Calculated properties

r²SCAN predicts that a neutral V_P center in RhAgP2O8 [C2/m, no. 12] (periodic cell with 36 atoms) has an electronic DOS in a window of about ±0.4 eV centered on the Fermi energy of 0.258 states/eV per atom, a spin polarization P close to the Fermi level of 16.07 %, a net μ_spin per cell of 3.089 μ_B and a largest local magnetic moment (spin contribution) of 0.707 μ_B.
HSE predicts that Cu3SbSe4 [Pmn21] has an electronic DOS in a window of about ±0.4 eV centered on the Fermi energy of 0.087 states/eV per atom.
vdW-DF-cx gives Ga6Al2N5P3 [Cm, no. 8] an electronic DOS in a window of about ±0.4 eV centered on the Fermi energy of 0.036 states/eV per atom.
optPBE-vdW gives ordered Si0.5Ge0.25Sn0.25 [Pmm2, no. 25] an electronic DOS in a window of about ±0.4 eV centered on the Fermi energy of 0.100 states/eV per atom.
r²SCAN predicts that a neutral V_Ir center (next to 12 Ir) in Ir3Ni [P4/mmm, no. 123] (periodic cell with 32 atoms) has an electronic DOS in a window of about ±0.4 eV centered on the Fermi energy of 1.135 states/eV per atom.
LDA gives a Cr_Mn center in MnNi3S4 [P-43m, no. 215] (1/4 substitution) an electronic DOS in a window of about ±0.4 eV centered on the Fermi energy of 0.669 states/eV per atom.
r2SCAN+SOC predicts that a neutral V_W center in Ti4WAl2C3 [R3m, no. 160] (periodic cell with 40 atoms) has an electronic DOS in a window of about ±0.4 eV centered on the Fermi energy of 0.336 states/eV per atom.
vdW-DF gives a La_Y center (3-fold site) in Y5Ir2Ga [Fmmm, no. 69] (1/20 substitution) an electronic DOS in a window of about ±0.4 eV centered on the Fermi energy of 0.957 states/eV per atom.
vdW-DF3-opt1 gives As substituting for Al in MoSi2-type Au2Al [I4/mmm] (1 in 9) an electronic DOS in a window of about ±0.4 eV centered on the Fermi energy of 0.261 states/eV per atom.
r2SCAN+rVV10 gives Cr3Au5 [Cmmm, no. 65] (remark: not the ground state) an electronic DOS in a window of about ±0.4 eV centered on the Fermi energy of 0.580 states/eV per atom, a spin polarization P close to the Fermi level of 44.28 % and a largest local magnetic moment (spin contribution) of 3.974 μ_B.
BEEF-vdW predicts that a Co_Cu center (site 1 of 2) in enargite-type Cu3SbS4 (1/12 substitution) has an electronic DOS in a window of about ±0.4 eV centered on the Fermi energy of 0.466 states/eV per atom.
GGA-PBEsol gives fluorite-type PtAl2 [Fm-3m, no. 225] an electronic DOS in a window of about ±0.4 eV centered on the Fermi energy of 0.389 states/eV per atom.
LDA predicts that a neutral V_Si center (next to 9 Si, 4 Ti and 1 W) in Ti3WSi8 [C222, no. 21] (periodic cell with 24 atoms) has an electronic DOS in a window of about ±0.4 eV centered on the Fermi energy of 0.398 states/eV per atom.
GGA-PBEsol predicts that Ta2Mo4BC3 [Amm2, no. 38] has an electronic DOS in a window of about ±0.4 eV centered on the Fermi energy of 0.535 states/eV per atom, a Hill shear modulus of 84.62 GPa, a VRH Young's modulus of 232.6 GPa, a maximum zone-centre vibrational frequency of the computational cell of 584.0 1/cm, a Poisson's ratio (Voigt–Reuss–Hill average) of 0.374 and a longitudinal wave velocity of the polycrystalline aggregate of 6.018 km s⁻¹.
mBEEF predicts that Ca2LaIr [Pnma, no. 62] has an electronic DOS in a window of about ±0.4 eV centered on the Fermi energy of 0.781 states/eV per atom.
TASK gives a nanosheet of TiMoReS6 an electronic DOS in a window of about ±0.4 eV centered on the Fermi energy of 0.154 states/eV per atom.